formula, symmetry, system, functional, remark, result
YRu2Zn2C, P4/mmm, "In substituting for Zn, 25% In", MVS, -, density of states N(E) averaged over approximately EF ± 0.4 eV 0.417 states/eV per atom
Fe3CoPt2Ni6, No. 6, -, r2SCAN+rVV10, -, net magnetic moment μ 1.32 μB/atom
In2BPAs2 (010) surface, No. 44, 7.8 Å film, DFT-HSE06, doubtful: it includes the strain energy of another functional's geometry, surface energy σ 0.50 J/m2
ordered Cd0.4Hg0.6Se0.4Te0.6, No. 8, "neutral Se on the Te site (next to 1 Cd and 3 Hg), 30-atom cell, from the pure elements", rMS-RPBEl, -, defect formation enthalpy ΔHf 0.02 eV
La2Fe3 (10-10) surface, No. 164, 7.0 Å film, DFT-PBEsol, -, surface energy σ 1.52 J/m2
Sc4SbTe3, No. 65, "As incorporated on the Sb sublattice, 1 in 4", MACE-MPA-0 (machine-learned potential), -, ΔE_sub -1.06 eV
Sr2ZnTeO6, No. 12, "In incorporated on the Zn sublattice, 1 in 4", AM05, doubtful: it includes the strain energy of another functional's geometry, ΔE_sub 0.33 eV
ordered Ba0.5Ca1.5CoNaN, No. 69, -, r2SCAN-L, doubtful: it includes the strain energy of another functional's geometry, formation enthalpy -0.20 eV atom⁻¹